Calculated properties

crystal, symmetry, theory, remark, result
FeBiO4, No. 26, r²SCAN+U, -, D_calc 6.90 g/cm^3; energy above the convex hull of competing phases 121 meV atom⁻¹
Rb2CaSnO4, Pnnm, DFT-HSE06, -, calculated bandgap 3.98 eV
IrReSi2, No. 225, DFT-r2SCAN, -, D_calc 13.99 g/cm^3; energy above the convex hull of competing phases 156 meV atom⁻¹; atomization energy per atom 6.38 eV/atom; density of states at the Fermi level 0.13 per eV per atom
Ni7AlP, Pmmm, DFT-r2SCAN, the magnetic order is undecided, maximum magnetic moment on an individual atom 0.36 μ_B; μ_0M_s 0.00 T; unsigned degree of spin polarisation at E_F 0.00 %; magnetic energy difference ΔE = E_other − E_FM (lowest-energy other order) -0.7 meV per magnetic atom